First-principles data

According to PBE0-D3(BJ), gaseous CrO2F2 has a r(Cr-O) between the central atom and the ligand of 1.535 Å, a r(Cr-F) between the central atom and the ligand of 1.698 Å, a partial charge on the central Cr from IAO population analysis of 1.63 e and a Q_Bader of the central Cr of 2.29 e.
At the DD-RSH-CAM level, arsenic at the oxygen position in rhombohedral barium titanate (remark: an unsure finite-size correction; this method missed its lab check) shows a (+5/+3) level relative to the valence band maximum of 2.45 eV and a (+5/+3) level's depth below the conduction band minimum of 2.85 eV.
At the r2SCAN+rVV10 level, initially bare Ir(100), after adsorbing 6.8 H per nm² (1.18 nm² cell) shows a back bonds broken per computational cell of 0.0.
At the DFT (r2SCAN) level, AlN [P63mc] (wurtzite structure, under a constant hydrostatic tension of 2 GPa, in tension along [2-1-10], other stresses relaxed, stress and strain counted from the hydrostatic state) shows a minimum eigenvalue of the acoustic tensor at 17.5% tensile strain of 18.9 GPa.
According to rev-vdW-DF2//r2SCAN+rVV10, the reaction Mo(NtBu)2(NMe2)2 → Mo(NtBu)2(NMe2)* + NMe2* (Mo(NtBu)2(NMe2)2 = bis(tert-butylimido)bis(dimethylamido)molybdenum) at a full inhibitor layer of ethanol (bound by EtOH → C2H5O* + ½ H2; 6.7 per nm²), less one molecule per cell, on TiN (100), bare (slab cell with a surface area of 1.78 nm²) (remark: not checked against measurements; a product has no bond to the surface, and might desorb) has an E(adsorbed products) − E(separated reactants) of 0.84 eV.
According to RPBE//r2SCAN+rVV10, the etch step (*O)2SiF2 + H2O(g) + H2O(g) → (*O)SiF2(OH) + *OH + H2O(g) (H2O breaking the Si-O back bond, with a second H2O as the proton's relay) on (0001)-oriented α-quartz (SiO₂) with 9.7 × 10¹⁴ geminal surface hydroxyls per cm² (1.44 nm² slab model) (remark: r2SCAN+rVV10 missed its lab check on barriers) has an activation energy E_a with respect to the adsorbed reactant state of 1.99 eV, a transition-state energy relative to the separated reactants of 1.44 eV and an activation energy of the reverse reaction starting from the adsorbed products of 0.97 eV.
At the PBEsol ΔSCF on r2SCAN+rVV10 geometries level, a Cl atom (bonded to B, and to Ga of the surface) of intact adsorbed BCl3 on clean amorphous InGaZnO₄ (surface concentration Γ = 0.86 nm⁻²) (remark: its lab check passed, but had no case like this; one small patch, and a learned potential made the glass; partly dissociated, with a bond stretched by over 18%; at best metastable, as a reacted form is lower) shows an E_B(Cl 2p3/2) (adsorbate-free surface E_vac = 0, calibrated to one experimental line) of 205.17 eV.
At the harmonic transition-state theory on RPBE//rev-vdW-DF2 level, the reaction Ru(dmbd)(CO)2* → Ru(dmbd)(CO)* + CO* on Ru(10-15) (dmbd: 2,3-dimethylbutadiene) (remark: the barrier may be far too high, as the path may not begin at the reactant's lowest pose; the path may not begin at the reactant's pose) shows a log10 k_b (s⁻¹ per site, unit coverages) at 300 °C of 9.4.
At the scalar-relativistic MP2 level, an isolated neutral S–Xe atom pair (lowest-energy state found, with respect to the isolated atoms) (remark: not checked against measurements) shows an interatomic potential energy U(r) at r = 0.9 Å of 242.1 eV, an interatomic potential energy U(r) at r = 1 Å of 165.8 eV, an interatomic potential energy U(r) at r = 1.1 Å of 114.4 eV, an interatomic potential energy U(r) at r = 1.2 Å of 78.39 eV, an interatomic potential energy U(r) at r = 1.3 Å of 52.90 eV and an interatomic potential energy U(r) at r = 1.4 Å of 35.14 eV.
According to DFT (LDA), GaN (wurtzite), Be content 16.7% and Ti content 16.7% of cation sites (cell and ions relaxed to zero stress, one Ga₃₂Be₈Ti₈N₄₈ SQS cell, single ferroelectric domain) (remark: the same calculation in r2SCAN+rVV10 missed its lab check) has a d33 piezoelectric coefficient of 6.3 pm/V, a d31 piezoelectric coefficient of -2.4 pm/V, a d15 piezoelectric coefficient of -2.1 pm/V and a piezoelectric strain coefficient d33,f of a laterally clamped film, along c of 4.46 pm/V.
At the r2SCAN+rVV10 level, a Cl atom (bonded to Ti, and to Hf of the surface; one of 3 alike) of intact adsorbed TiCl4 on pristine (1̄11) facet of m-HfO₂ (surface concentration Γ = 0.76 nm⁻²) shows a bond length d(Cl-Ti) of 2.39 Å, an adsorbate–substrate bond distance d(Cl–Hf) of 2.73 Å and a height relative to the topmost heavy atom of the surface before adsorption of 1.8 Å.
At the rev-vdW-DF2 level, the reaction HF* → F* + H* on Si/Ti-terminated C54-TiSi2(131) (axes a < b < c) (remark: not checked against measurements) shows a reaction energy E_rxn, non-interacting separate adsorbates of -1.43 eV.